Simulation summary

We ran HSE06 on orthorhombic nickel monosilicide (space group Pmmn) and found that its average DOS within approximately ±0.4 eV of the Fermi level is 0.209 states/eV per atom.
We ran r²SCAN on Sr2NiPt3SiGe3 (space group P-4m2) and found that its V/N is 19 Å3/atom.
When neutral Cu on the Pd site in tetragonal Al2 Cu1 Pd1 (space group P4/mmm) (supercell size: 32 atoms) is calculated with HSE06, the average DOS within approximately ±0.4 eV of the Fermi level is 0.171 states/eV per atom.
We ran GGA-PBEsol on a neutral Rb monovacancy in orthorhombic Cl3 I1 Pd1 Rb2 (space group Amm2) (relative to the pure elements, supercell of 28 atoms) and found that its E_form is 4.1 eV.